According to transition-state theory with Eckart tunneling on ωB97M-V//ωB97X-D3(BJ), the gas-phase silylation NiCl2 + SiH4 → Ni(SiH3)Cl + HCl (remark: not checked against measurements) has a log10 per-collision reaction probability (HPL, 100 °C) of -18.1, a log10 per-collision reaction probability (HPL, 200 °C) of -14.7, a log10 per-collision reaction probability (HPL, 300 °C) of -12.4 and a log10 per-collision reaction probability (HPL, 400 °C) of -10.8.
At the transition-state theory on RPBE//r²SCAN+rVV10 level, the reaction O-SiH2(NEt2)* + NH2 → O-SiH(NEt2)* + NH3 (hydrogen abstraction by a radical; following O-H* + SiH2(NEt2)2 → O-SiH2(NEt2)* + HNEt2; the grafted Si is bonded to one O of the surface) on hydroxylated α-cristobalite SiO2(101) (single silanols, 4.9 OH/nm²) (1.63 nm² cell) (remark: not checked against measurements; depends by tenths of an eV on whether the radical is hydrogen-bonded; depends on whether the radical takes a hydrogen bond) shows a log10 reaction rate (s⁻¹ per free site, from the gas, 1 Torr, 100 °C) of 2.5, a log10 reaction rate (s⁻¹ per free site, from the gas, 1 Torr, 200 °C) of 2.4, a log10 reaction rate (s⁻¹ per free site, from the gas, 1 Torr, 300 °C) of 2.4 and a log10 reaction rate (s⁻¹ per free site, from the gas, 1 Torr, 400 °C) of 2.4.
According to r²SCAN+rVV10, the reaction [C2H3O2]* + Ru(tmm)(CO)3 → [C2H3O2]Ru(tmm)(CO)2* + CO (Ru(tmm)(CO)3 = tricarbonyl(trimethylenemethane)ruthenium) at a full inhibitor layer of acetic acid (bound by AcOH + OH* → C2H3O2* + H2O; 3.4 per nm²) on amorphous WO3 with an OH density of 4.1 nm⁻², as a model of native W oxide (1.46 nm² cell) (remark: not checked against measurements; one patch of a glass that a learned potential made) has a ΔE_rxn (separated reactants → adsorbed products) of 0.78 eV and a ΔE_rxn (separated reactants → separated products) of 0.93 eV.
At the r²SCAN+rVV10 level, bare TiN(100) following hydrogen adsorption, 16.8 × 10¹⁴ cm⁻² H added (0.71 nm² cell) (remark: a rebuilt layer, which a real surface needn't reach) shows a broken back-bond count per simulation cell of 8.
According to r²SCAN+rVV10//rev-vdW-DF2, scission of CH3CC* into CH2CC* and H* on the (100) face of the δ phase of Ni2Si terminated by Ni (axes b < a < c) (remark: the same calculation in rev-vdW-DF2 missed its lab check) has a barrier height from the adsorbed reactant to the transition state of 0.82 eV.
According to r²SCAN+rVV10, LaScO3 (perovskite) ((111) film at -2% biaxial strain, space group P21/c, pseudocubic axes a ≤ b ≤ c) (remark: not checked against measurements) has a lattice constant a of 3.990 angstrom, a lattice constant b of 4.026 angstrom, a c lattice parameter of 4.026 angstrom, a cell volume per formula unit of 64.60 Å³, an average cation–anion–cation bond angle between linked octahedra of 148.9 degrees and a largest deviation of α, β or γ from 90° of 1.8 degrees.
According to harmonic transition-state theory on optB88-vdW//rev-vdW-DF2, the surface reaction RuO(Me-amd)(ads) → Ru(Me-amd)(ads) + O(ads) on Ru(10-15) (Me-amd: N,N'-dimethylacetamidinate) (remark: the same calculation in rev-vdW-DF2 missed its lab check on barriers) has a log10(k1/s⁻¹), forward step, T = 200 °C of 6.6, a log10(k1/s⁻¹), forward step, T = 300 °C of 7.7, a log10(k1/s⁻¹), forward step, T = 400 °C of 8.5 and a base-10 logarithm of the per-site reverse rate constant in s⁻¹ at 300 °C and unit coverages of 4.3.
At the rev-vdW-DF2 level, PtCl2(CO) adsorbed on Si-terminated PtSi(011) (axes b < a < c) (remark: this method missed its lab check) shows a formation energy (reference states: Pt(s), CH4(g), H2O(g), HCl(g), H2(g)) of 0.06 eV.